ordered CuIn0.5Al0.5O2 (space group P2/m, monoclinic), neutral Vac_Cu (site 1 of 2), 32-atom cell, μi = μi(pure element); PBEsol; defect formation enthalpy ΔHf 0.97 eV
BiSbSeTe2 (space group P1, triclinic), neutral Sb_Bi (next to 2 Se and 4 Te), 30-atom cell, μi = μi(pure element); PET-OMat-S (machine-learned potential); defect formation enthalpy ΔHf 0.26 eV
SnBiSbSe4 (space group R3m, rhombohedral), neutral Se_Sb, 28-atom cell, μi = μi(pure element); revTPSS (remark: doubtful: it includes the strain energy of another functional's geometry); defect formation enthalpy ΔHf 1.28 eV
Mg3Se2Te (space group P-3m1), neutral Se-on-Te antisite, 54-atom cell, from the pure elements; PET-OMAD-S+D3(BJ) (machine-learned potential); defect formation enthalpy ΔHf -0.92 eV
BaSrTi2O6 (space group Pm), neutral Sr-on-Ti antisite, 30-atom cell, from the pure elements; MACE-MPA-0+D3(BJ) (machine-learned potential); defect formation enthalpy ΔHf 7.50 eV
SbInSeTe2, neutral Vac_Te (next to 3 Sb) in a sheet, 35-atom cell, μi = μi(pure element); optB88-vdW (remark: doubtful: it includes the strain energy of another functional's geometry); defect formation enthalpy ΔHf 1.20 eV
RbMnSb (space group P4/nmm), neutral H interstitial, under -1.5% of biaxial strain in the (001) plane (on the ordered crystal's own axes), 24-atom cell, from the pure elements; PBEsol; defect formation enthalpy ΔHf 0.40 eV
niobium tungsten sulfide (NbW3S8) (space group Pmm2, orthorhombic), neutral Vac_W (site 2 of 3), 24-atom cell, μi = μi(pure element); revPBE (remark: doubtful: it includes the strain energy of another functional's geometry); defect formation enthalpy ΔHf 4.85 eV
CdCl2-type CdBr2 (space group R-3m), neutral O interstitial, 36-atom cell, Br-rich; PBE+D3(BJ); defect formation enthalpy ΔHf 0.62 eV
CaGa4O7 (space group C2/c), neutral Ga vacancy (site 1 of 2), 24-atom cell, from the pure elements; MACE-MPA-0 (machine-learned potential); defect formation enthalpy ΔHf 9.63 eV
Ge3Si4 (space group P1), neutral Si-on-Ge antisite (site 1 of 6), 28-atom cell, Si-rich; AM05 (remark: doubtful: it includes the strain energy of another functional's geometry); defect formation enthalpy ΔHf 0.02 eV
ordered CaBe2As1.5P0.5 (space group P1, triclinic), neutral P_As (site 3 of 3), 50-atom cell, μi = μi(pure element); PBE+D3 (remark: doubtful: it includes the strain energy of another functional's geometry); defect formation enthalpy ΔHf -0.29 eV
Al4As3P (space group P-43m), neutral Al-on-P antisite, 64-atom cell, from the pure elements; WC (remark: doubtful: it includes the strain energy of another functional's geometry); defect formation enthalpy ΔHf 4.22 eV
titanium platinum palladium silicide (Ti3Pt2Pd3Si8) (space group Pm, monoclinic), neutral Vac_Pt (11-fold site), 32-atom cell, μi = μi(pure element); PBEsol; defect formation enthalpy ΔHf 2.39 eV
ordered Ge0.375Si0.625 (space group Cm, monoclinic), neutral Vac_Ge (next to 1 Ge and 3 Si), 32-atom supercell, Ge-rich conditions; r²SCAN (remark: doubtful: it includes the strain energy of another functional's geometry); defect formation enthalpy ΔHf 3.18 eV
Ge2Si (space group P3m1, trigonal), neutral Vac_Si (site 2 of 2), 24-atom supercell, Ge-rich conditions; SevenNet-l3i5 (machine-learned potential); defect formation enthalpy ΔHf 1.75 eV
ordered Cd0.5Zn0.5Al2O4 (space group F-43m, cubic), neutral Vac_Al, 28-atom cell, μi = μi(pure element); r²SCAN; defect formation enthalpy ΔHf 12.07 eV
ordered Sn0.25Ge0.25Si0.5O2 (space group C2, monoclinic), neutral Ge_Si, 24-atom cell, μi = μi(pure element); r²SCAN+rVV10; defect formation enthalpy ΔHf 3.72 eV
magnesium metasilicate (space group R3c, rhombohedral), neutral Si_Mg, 40-atom cell, μi = μi(pure element); r²SCAN; defect formation enthalpy ΔHf 6.60 eV
Sb2SSeTe, neutral Te vacancy (3-fold site) in a sheet, 20-atom cell, from the pure elements; PBEsol; defect formation enthalpy ΔHf 1.10 eV
Ge3As4 (space group P-43m), neutral Ge vacancy, 28-atom cell, Ge-rich; PBE; defect formation enthalpy ΔHf 0.63 eV
Nb3CN2 (space group P-6m2, hexagonal), neutral N_C, 24-atom cell, μi = μi(pure element); MACE-MPA-0 (machine-learned potential); defect formation enthalpy ΔHf -2.07 eV
HfSnGe2O8 (space group I-4, tetragonal), neutral Sn_Ge (site 1 of 2), 24-atom cell, μi = μi(pure element); revPBE; defect formation enthalpy ΔHf 0.45 eV
ruthenium palladium silicide (RuPdSi4) (space group R-3m, rhombohedral), neutral Si_Pd, 24-atom cell, μi = μi(pure element); PET-OMat-S (machine-learned potential); defect formation enthalpy ΔHf 1.70 eV
Pd2SbHg (space group Fm-3m), neutral Pd-on-Hg antisite, 32-atom cell, from the pure elements; PBEsol (remark: doubtful: it includes the strain energy of another functional's geometry); defect formation enthalpy ΔHf -0.10 eV
molybdenum boride (Mo3B2) (space group P4/mbm, tetragonal), neutral Vac_B, 30-atom supercell, B-rich conditions; PET-MAD-S 1.6 (machine-learned potential); defect formation enthalpy ΔHf 1.55 eV
2H-niobium disulphide, neutral N_i, 24-atom supercell, Nb-rich conditions; rev-vdW-DF2; defect formation enthalpy ΔHf 1.14 eV
ordered AlTe0.25Se0.5S0.25 (space group P3m1, trigonal), neutral Vac_Te, 32-atom cell, μi = μi(pure element); LAK (remark: doubtful: it includes the strain energy of another functional's geometry); defect formation enthalpy ΔHf 1.56 eV
Ga2Al2N3As (space group P3m1, trigonal), neutral Ga_Al (4-fold site), 32-atom cell, μi = μi(pure element); PBE (remark: doubtful); defect formation enthalpy ΔHf 1.64 eV
SnGe2SeTe2 (space group P3m1, trigonal), neutral Vac_Sn, 24-atom cell, μi = μi(pure element); PET-OMat-S (machine-learned potential); defect formation enthalpy ΔHf 0.83 eV
ordered Ge1.5Si1.5N4 (space group Pm, monoclinic), neutral Vac_Si (site 3 of 3), 28-atom cell, μi = μi(pure element); rev-vdW-DF2 (remark: doubtful: it includes the strain energy of another functional's geometry); defect formation enthalpy ΔHf 11.43 eV
tetragonal PTO, neutral Ti_Pb, 30-atom cell, μi = μi(pure element); MACE-MPA-0+D3(BJ) (machine-learned potential); defect formation enthalpy ΔHf -1.71 eV